Compound, Symmetry, System, observed, Functional, Remark, Ionization energy [eV]
(0001)-oriented alpha-quartz germanium dioxide surface, -, film thickness 9.5 Å, -, GGA-PBE, -, 8.2
rhombohedral GeSb2S2Te2, R3m, "freestanding sheet, 1 monolayer", -, optB88-vdW, doubtful, 5.4
Ge2STe, R3m, "(11-20) surface, 10.0 Å film", -, GGA-PBE, -, 4.7
(110)-oriented 3C-silicon carbide surface, -, "slab thickness 4.6 Å, H-passivated", -, r²SCAN+D3(BJ), -, 5.5
(100)-oriented orthorhombic BAl2P2As surface, Imm2, film thickness 7.3 Å, -, PBE0@PBE, -, 6.4
karrooite (MgTi2O5), Cmcm, "(001) surface, 10.1 Å film", -, GGA-PBE, -, 6.1
(001)-oriented rock-salt strontium oxide surface, Fm-3m, film thickness 12.8 Å, -, HSE06@PBE, -, 4.8
(010)-oriented monoclinic ordered ZnS0.5Se0.5 surface, Cm, film thickness 9.7 Å, -, GGA-PBEsol, -, 5.8
CdSnS2, R3m, "sheet, 1 layer", -, r²SCAN+D3(BJ), doubtful, 6.5
(11-20)-oriented trigonal In3PAs2 surface, P3m1, film thickness 6.5 Å, -, PBE+D3(BJ), -, 4.9
Ga6Te2SeS3, -, freestanding sheet, -, DFT-LDA, -, 5.8
AlTaO4, C2/m, "(001) surface, 6.1 Å film", -, GGA-PBEsol, -, 6.9
monoclinic ordered W0.5Mo0.5O3, Pm, "freestanding sheet, 1 monolayer", -, HSE06@PBE, doubtful, 9.3
(11-20)-oriented trigonal AlTlPAs surface, P3m1, film thickness 8.2 Å, -, optB86b-vdW, -, 5.3
ordered Sc0.5In0.5N, -, "film, in (010) orientation,, roughly 9 Å in thickness, outermost Sc sites occupied by Y", -, LAK, -, 3.6
PbCdSe2, R-3m, "(11-20) surface, 8.3 Å film", -, HSE06@PBE, -, 5.2
TlI, -, "(110) film, about 15 Å thick, with In for the outermost Tl", -, HSE06@PBE, -, 5.3
(100)-oriented orthorhombic HInO2 surface, Pmn21, film thickness 9.9 Å, -, GGA-PBE, -, 6.5
(100)-oriented tetragonal hafnium oxide surface, -, film thickness 16.0 Å, -, GGA-PBEsol, -, 5.5
(110)-oriented cubic GaAgCs2F6 surface, Fm-3m, film thickness 9.5 Å, -, GGA-PBE, -, 6.4
(100)-oriented tetragonal GaIn2As3 surface, I-4m2, film thickness 8.4 Å, -, GGA-PBEsol, -, 4.9
(10-10)-oriented gallium nitride surface, -, film thickness 11.2 Å, GaN (P63mc): ionisation energy 7.5 eV (p-type; sum of electron affinity and band gap), GGA-PBE, -, 5.7
rhombohedral HgSnSeTe, R3m, "freestanding sheet, 1 monolayer", -, PBEsol+D3, doubtful, 4.8
(001)-oriented monoclinic NbNiO4 surface, P2/c, film thickness 7.5 Å, -, r²SCAN+rVV10, -, 7.3
(110)-oriented orthorhombic ordered K0.5Na0.5LiTe surface, Pmma, film thickness 9.3 Å, -, MS2, -, 4.4
cadmium telluride, -, "film, in (110) orientation,, roughly 12 Å in thickness, outermost Te sites occupied by Se", -, PBEsol+D3(BJ), -, 5.5
aluminum chloride, -, "silicon substitutional on aluminum in a sheet, 1 of 8 replaced", -, GGA-PBE, -, 5.3
trigonal MoSeTe, P-3m1, "freestanding sheet, N = 4 layers", -, DFT-LDA, -, 4.4
SnGeS2Se2, C2/m, "sheet, 2 layers", -, DFT-LDA, -, 5.9
Ba2LaTaO6, C2/m, "(010) surface, 6.1 Å film", -, HSE06@PBE, -, 5.7
WSSe, -, sheet, -, HSE, doubtful, 6.2
(001)-oriented rutile-type zinc fluoride surface, -, film thickness 4.8 Å, -, GGA-PBE, -, 7.9